Simulation summary

We ran DFT-r2SCAN on ScNb5C6 (C2/m, #12) and found that its calculated density is 7.08 g/cm^3, its E_hull (compound itself excluded from the hull) is -6 meV/atom, its crystal binding energy relative to isolated atoms is 7.54 eV atom⁻¹ and its density of states at the Fermi energy is 0.29 per eV per atom. We ran DFT-r2SCAN on Co2GaSnGe (P3m1) and found that its calculated density is 8.56 g/cm^3, its crystal binding energy relative to isolated atoms is 3.88 eV atom⁻¹ and its density of states at the Fermi energy is 0.337 per eV per atom. When Zr4Nb4Si8Sb4Se3S (P4mm, #99) is calculated with DFT-r2SCAN, the calculated density is 6.35 g/cm^3, the E_hull (compound itself excluded from the hull) is 45 meV/atom, the crystal binding energy relative to isolated atoms is 5.25 eV atom⁻¹ and the density of states at the Fermi energy is 0.24 per eV per atom. We ran r2SCAN+rVV10 on ZnAlPSe (R3m, #160) and found that its calculated density is 3.94 g/cm^3, its E_hull (compound itself excluded from the hull) is 16 meV/atom and its crystal binding energy relative to isolated atoms is 3.68 eV atom⁻¹. We ran DFT-r2SCAN on NaMgSbO4 (Pnma, #62) and found that its calculated density is 4.84 g/cm^3 and its crystal binding energy relative to isolated atoms is 4.45 eV atom⁻¹. When MgNi2Pt9Zn4 (Pmmm, #47) is calculated with DFT-r2SCAN, the calculated density is 15.78 g/cm^3, the E_hull (compound itself excluded from the hull) is 29 meV/atom, the crystal binding energy relative to isolated atoms is 4.73 eV atom⁻¹ and the density of states at the Fermi energy is 0.50 per eV per atom. When CaNiMnO4 (Pmc2_1, #26) is calculated with r2SCAN+U, the calculated density is 5.11 g/cm^3 and the E_hull (compound itself excluded from the hull) is 22 meV/atom. We ran DFT-r2SCAN on ordered Zr0.125Ti0.875N (Fm-3m, #225) and found that its calculated density is 5.68 g/cm^3, its E_hull (compound itself excluded from the hull) is 33 meV/atom, its crystal binding energy relative to isolated atoms is 6.71 eV atom⁻¹ and its density of states at the Fermi energy is 0.43 per eV per atom.